{"compound": "ZrV2B2", "space_group": "I4/mmm", "system": "Nb at the vanadium position, 1 in 10", "method": "optB88-vdW", "DOS within ~0.4 eV of EF [states/eV per atom]": 0.522}
{"compound": "Ti2Si3", "space_group": "Fmmm", "system": "As at the Si position (site 1 of 2), 1 in 18", "method": "r2SCAN", "DOS within ~0.4 eV of EF [states/eV per atom]": 0.358}
{"compound": "IrRh2Pt12", "space_group": "I4/m", "method": "vdW-DF", "DOS within ~0.4 eV of EF [states/eV per atom]": 1.551}
{"compound": "YCuSi", "space_group": "Pmmm", "system": "Ga substituting for Si, 1 in 8", "method": "HSE06", "DOS within ~0.4 eV of EF [states/eV per atom]": 0.369}